Calculated properties

clean Si(001)-2×1 with its outermost two layers replaced by Ge, neutral Al atom on Si's site, 2.36 nm² slab cell / RPBE//r²SCAN+rVV10 (remark: r2SCAN+rVV10 missed its lab check) / E(layer 3, between dimer rows) − E(layer 9): -0.73 eV / E_seg, 9th → 4th layer, between dimer rows (negative if favorable): -0.46 eV / ΔE_seg (L9 → L4, sub-dimer-row site), <0 favourable: -0.31 eV / E(layer 6) − E(layer 9): -0.17 eV
clean Si(001)-2×1, with its top two layers of Ge, neutral Ga atom on Si's site, 2.36 nm² cell / RPBE//r²SCAN+rVV10 (remark: r2SCAN+rVV10 missed its lab check) / E(layer 3, between dimer rows) − E(layer 9): -0.65 eV / E_seg, 9th → 4th layer, between dimer rows (negative if favorable): -0.43 eV / ΔE_seg (L9 → L4, sub-dimer-row site), <0 favourable: -0.27 eV / E(layer 6) − E(layer 9): -0.16 eV